Computed values

CoNbNiSi$_{2}$ (F222, #22) was studied in LDA (VWN), where its magnetization M equals 0.00 μB/atom.